First-principles data

baddeleyite (zirconium dioxide), substitutional Os on the Zr site, charge -3, spin 1/2, about C1 symmetry, nucleus: Os with 4 O at 1.97 to 2.09 Å and 1 Zr at 2.64 Å, part of the defect and with the most spin; HSE (remark: transition-metal guests' couplings missed their lab check; this charge is never the stable one; the orbital term is left out, and may be large; the isotropic part lacks core polarization; in a test radical the isotropic part was over 25% off the all-electron value); Os-189 anisotropic HFCC b (A∥ = a + 2b): -73.7 MHz
corundum (aluminum oxide), substitutional Os on the Al site, charge 0, spin 1/2, about C3 symmetry, nucleus: Os with 6 O at 2.02 to 2.04 Å, part of the defect and with the most spin; DD-PBE0 on HSE06 geometries (remark: transition-metal guests' couplings missed their lab check; the orbital term is left out, and may be large; the isotropic part lacks core polarization); Os-189 anisotropic HFCC b (A∥ = a + 2b): 79.3 MHz